According to optB86b-vdW, Li2CuAs (P63/mmc) has an enthalpy of formation of -0.5 eV/atom.
According to r2SCAN+rVV10, Pt5S4 (P21/c) has an enthalpy of formation of -0.4 eV/atom.
At the r2SCAN+rVV10 level, OZn shows an enthalpy of formation of -1.7 eV/atom. In the lab, it shows a formation enthalpy of -350.5 kJ/mol (hexagonal, 298 K).
According to r2SCANh, Ca8Mg8SiO4(AsO4)7F8 (C2) has an enthalpy of formation of -2.8 eV/atom.
According to r²SCAN, Sc2NbCrC3 (C2/m) has an enthalpy of formation of -0.5 eV/atom.
According to r²SCAN, As2MnRu (Pmn21) has an enthalpy of formation of -0.4 eV/atom.
According to r²SCAN, B36CuNb18Ta9 (Imm2) (spin-unpolarized) has an enthalpy of formation of -0.7 eV/atom.
According to r²SCAN, NTi2Zr (P63/mmc) has an enthalpy of formation of -1.0 eV/atom.